Computed values

mixed H/Br-terminated Si(110), made from the one-H-per-top-Si-atom surface by replacing 0.8 H per nm² with Br, 1.25 nm² supercell by HSE06//r2SCAN+rVV10 (remark: r2SCAN+rVV10 missed its lab check on level shifts) => ΔV_vac relative to the unmodified surface, referenced to the bulk-like potential in the slab interior 0.18 eV
amorphous InGaO_x (In/Ga = 1/5), O atom (bonded to 3 Ga; 2.38 Å from the defect) at interstitial H (charge -1; as H on metal; nearest metals Ga at 1.5 Å, Ga at 2.8 Å, Ga at 3.1 Å, Ga at 3.3 Å and In at 3.4 Å) by HSE06 on r2SCAN geometries (remark: such values missed their lab check; a learned potential made the glass; usually not the lowest form at this charge) => ¹⁷O quadrupolar coupling constant C_Q 6.29 MHz
clean (110)-oriented InP surface, reaction Al(CH3)3(g) → Al(CH3)2* + CH3* (dissociative adsorption; Al(CH3)2 goes to the P atom and CH3 to the In atom) at two bonded surface atoms (bare In and bare P), cell area 1.47 nm² by r2SCAN+rVV10 (remark: its k-points omit Γ, so the gap may be too wide) => ε_HOMO of the starting slab relative to the vacuum level -5.61 eV, lowest unoccupied orbital energy of the unreacted slab on the vacuum scale -3.66 eV
clean molybdenum (110) surface, reaction Ru(EtCp)2 → Ru(EtCp)* + EtCp* (Ru(EtCp)2 = bis(ethylcyclopentadienyl)ruthenium) at a full inhibitor layer of 3-hexyne (bound by hexyne → C6H9* + ½ H2; 3.3 per nm²), surface cell area 1.54 nm² by rev-vdW-DF2//r2SCAN+rVV10 (remark: not checked against measurements; from a constrained structure, not a true saddle; the inhibitors move aside, over an unknown barrier) => saddle-point energy relative to the isolated reactants 5.68 eV, Ea from the adsorbed state 6.37 eV, inhibitor-induced shift in transition-state energy (inhibited minus uninhibited surface, each at its best site) 7.84 eV